Computed values

CaMg3Cl8 (No. 12) was studied in PBE+D3 (remark: doubtful: it includes the strain energy of another functional's geometry), where its energy of mixing from MgCl2 and CaCl2 in the P-3m1 structure equals 20.01 meV/atom.